With DFT-r2SCAN, we obtain for Ba4CaF10 in I4/m (remark: without LO-TO splitting) a highest-frequency Γ mode without LO–TO splitting of 323 cm-1. With DFT-r2SCAN, we obtain for LiAuF4 in C2/c (remark: without LO-TO splitting) a highest-frequency Γ mode without LO–TO splitting of 589 cm-1. Calculations on α-Cu(NO3)2 with DFT-r2SCAN (remark: without LO-TO splitting) yield a highest-frequency Γ mode without LO–TO splitting of 1528 cm-1. With r2SCAN+rVV10, we obtain for Ca6Sb2AsP in P21/c (remark: without LO-TO splitting) a highest-frequency Γ mode without LO–TO splitting of 305 cm-1. With DFT-r2SCAN, we obtain for CsCN7 in P2_12_12_1 (remark: without LO-TO splitting) a highest-frequency Γ mode without LO–TO splitting of 2247 cm-1. Calculations on Ba2MnO3F in P4/nmm with r2SCAN+U (remark: without LO-TO splitting) yield a highest-frequency Γ mode without LO–TO splitting of 502 cm-1. Calculations on KMn(CO3)F in P-6c2 with r2SCAN+U (remark: without LO-TO splitting) yield a highest-frequency Γ mode without LO–TO splitting of 1446 cm-1. With r2SCAN+rVV10, we obtain for CaCd2Sb2 in P-3m1 (remark: without LO-TO splitting) a highest-frequency Γ mode without LO–TO splitting of 171 cm-1. With DFT-r2SCAN, we obtain for LaAl(PO4)2 in P-3 (remark: without LO-TO splitting) a highest-frequency Γ mode without LO–TO splitting of 1129 cm-1. With r2SCAN+U, we obtain for MnV2(PO4)3 in C2/c (remark: has imaginary modes; without LO-TO splitting) a highest-frequency Γ mode without LO–TO splitting of 1073 cm-1. Calculations on BaMnSnF6 in P3 with r2SCAN+U (remark: without LO-TO splitting) yield a highest-frequency Γ mode without LO–TO splitting of 419 cm-1. With DFT-r2SCAN, we obtain for Sc6RhTe2 in P-62m (remark: has imaginary modes; without LO-TO splitting) a highest-frequency Γ mode without LO–TO splitting of 258 cm-1. Calculations on K3TcO2(CN)4 in P-1 with DFT-r2SCAN (remark: without LO-TO splitting) yield a highest-frequency Γ mode without LO–TO splitting of 2194 cm-1. With PBEsol+U, we obtain for AgCrO4 in Cmcm (remark: has imaginary modes; without LO-TO splitting) a highest-frequency Γ mode without LO–TO splitting of 892 cm-1. Calculations on CaMn4O6 in P2_1 with r2SCAN+U (remark: without LO-TO splitting) yield a highest-frequency Γ mode without LO–TO splitting of 695 cm-1. Calculations on BaFeSi4O10 in P2_12_12 with r2SCAN+U (remark: without LO-TO splitting) yield a highest-frequency Γ mode without LO–TO splitting of 1177 cm-1.